Computed values

When the etch step F2(g) → F (on a further Si) + F (on the site's own Si and its neighbour Si), with the surface's Si-Si parted (the first reaction of F2 near the Si-H end group's bond of (*Si)2(*SiH)SiH) on (2×1)-reconstructed Si(100) carrying one H on every dimer atom (1.18 nm² cell) is calculated with r²SCAN+rVV10, the ZPE correction to the reaction energy (separated reactants → product) is 0.07 eV.
We ran r²SCAN+rVV10 on the etch step (*Ge)SiF3 → *GeF + SiF2(g) (SiF2 leaving; once the site has reacted with 2 F2) on Si$_{0.5}$Ge$_{0.5}$(100)-(2×1), with one F on each dimer atom (at a site where one Si atom starts bonded to F at 1.56, F at 1.59, F at 1.59, Ge at 2.36 Å, 1.22 nm² cell) (remark: one random arrangement of the alloy; other bonds change too) and found that its zero-point energy correction to the reaction energy, products separated is -0.10 eV.